{"formula": "La2PdSn3", "sg": "Cm, #8", "xc": "r²SCAN", "resistivity times mean free path along worst axis [×10⁻¹⁶ Ω m²]": 46.2}
{"formula": "La4O3Br4", "sg": "Pmm2", "xc": "r²SCAN", "volume [Å³ per atom]": 23.4}
{"formula": "V5Cr4Ga", "sg": "P4/mmm, #123", "xc": "r²SCAN", "volume [Å³ per atom]": 13.1}
{"formula": "Sr2F5", "sg": "Ibam, #72", "xc": "HSE06", "calculated band gap [eV]": 0.00}
{"formula": "Hf7TiO16", "sg": "P1", "xc": "r²SCAN", "elastic constant (C24) [GPa]": -23.5, "elastic constant (C25) [GPa]": 19.5, "elastic constant (C26) [GPa]": 1.2, "elastic constant (C34) [GPa]": -36.8, "elastic constant (C35) [GPa]": 19.8, "elastic constant (C36) [GPa]": 15.6}
{"formula": "CdInSbTe", "sg": "R3m, #160", "xc": "r²SCAN+rVV10", "field gradient Vzz (Cd) [×10²¹ V/m²]": -4.84, "field gradient's asymmetry (Cd)": 0.00, "field gradient Vzz (In) [×10²¹ V/m²]": 8.02, "field gradient's asymmetry (In)": 0.00, "quadrupole coupling size (In) [MHz]": 150, "highest NQR line (In) [MHz]": 24.9}
{"formula": "Cs4ZrO4", "sg": "P2_1/c, #14", "xc": "HSE06", "calculated least direct gap [eV]": 4.36, "calculated band gap with spin-orbit coupling [eV]": 4.33}
{"formula": "Sc5CAs2", "sg": "Pbam, #55", "xc": "r²SCAN", "volume [Å³ per atom]": 18.1}
{"formula": "KEu4F10", "sg": "I4/m, #87", "xc": "r²SCAN", "electrons per atom (filled shells, F 2p)": 5.6, "band centre from the Fermi level (filled shells, F 2p) [eV]": -6.72}
{"formula": "CaNiGa3Ge", "sg": "I4mm, #107", "xc": "r²SCAN", "width of hyperbolic range [eV]": 0.00, "mean interband ε2 from 800 to 2500 nm": 46}
{"formula": "PdGeSbO6", "sg": "C2/c, #15", "xc": "r²SCAN", "quadrupole coupling size (Sb) [MHz]": 126, "highest NQR line (Sb) [MHz]": 34.0}
{"formula": "CaMnIn4S8", "sg": "R3m", "xc": "r²SCAN", "electrons per atom (filled shells, Mn 3d)": 5.2, "band centre from the Fermi level (filled shells, Mn 3d) [eV]": -2.74, "electrons per atom (filled shells, In 5s)": 0.9, "band centre from the Fermi level (filled shells, In 5s) [eV]": -6.74, "electrons per atom (filled shells, In 5p)": 1.5, "electrons per atom (filled shells, S 3p)": 4.8}